{"formula": "Al3Bi2Mg6SbTe6", "sg": "P31m", "case": "(10-10) surface", "xc": "r²SCAN+rVV10", "γ_surf [J m-2]": 0.51}
{"formula": "LaOSe", "sg": "Cmce", "case": "(310) surface", "xc": "r2SCAN meta-GGA", "γ_surf [J m-2]": 0.66}
{"formula": "DyRhZn2", "sg": "Fm-3m", "case": "(311) surface", "xc": "DFT (PBEsol)", "γ_surf [J m-2]": 0.93}
{"formula": "Al2Ca3Ge2O12Sr", "sg": "P-4m2", "case": "(111) surface", "xc": "r²SCAN+rVV10", "γ_surf [J m-2]": 1.35}
{"formula": "BeCs2SnTe4", "sg": "Fddd", "case": "(013) surface", "xc": "r²SCAN+rVV10", "γ_surf [J m-2]": 0.21}
{"formula": "Y3ScO6", "sg": "Ia-3", "case": "(111) surface", "xc": "r2SCAN meta-GGA", "γ_surf [J m-2]": 1.05}
{"formula": "CdSbO2Br", "sg": "Cmcm", "case": "(130) surface", "xc": "r2SCAN meta-GGA", "remark": "perhaps lowered by a distortion", "γ_surf [J m-2]": 0.35}
{"formula": "N2TiZn", "sg": "I-42d", "case": "(101) surface", "xc": "r2SCAN meta-GGA", "remark": "may be polar", "γ_surf [J m-2]": 2.14}
{"formula": "Cu2S3SiTeZn", "sg": "Cm", "case": "(001) surface", "xc": "r2SCAN meta-GGA", "remark": "may be polar", "γ_surf [J m-2]": 0.94}
{"formula": "CeO4Sr2", "sg": "Pbca", "case": "(100) surface", "xc": "r2SCAN meta-GGA", "γ_surf [J m-2]": 0.88}
{"formula": "NNa2Sr2", "sg": "P-3m1", "case": "(0001) surface", "xc": "r²SCAN+rVV10", "γ_surf [J m-2]": 0.35}
{"formula": "Cl6CsGeRb", "sg": "F-43m", "case": "(331) surface", "xc": "r²SCAN+rVV10", "γ_surf [J m-2]": 0.21}
{"formula": "GeI2Sr2", "sg": "P2_1/m", "case": "(001) surface", "xc": "r²SCAN+rVV10", "γ_surf [J m-2]": 0.35}
{"formula": "Rh2Sb", "sg": "Fm-3m", "case": "(100) surface", "xc": "r2SCAN meta-GGA", "γ_surf [J m-2]": 1.59}
{"formula": "O7P2Ti", "sg": "Pc", "case": "(100) surface", "xc": "r²SCAN+rVV10", "remark": "may be polar", "γ_surf [J m-2]": 0.59}
{"formula": "ScNb2MoC3H", "sg": "R3m", "case": "(0001) surface", "xc": "r2SCAN meta-GGA", "γ_surf [J m-2]": 1.17}